Computed values

Compound, Space group, Theory, Formation energy from the elements [eV per atom]
monoclinic AgGeSiTe4, "P2/c, monoclinic", r2SCAN+rVV10, -0.06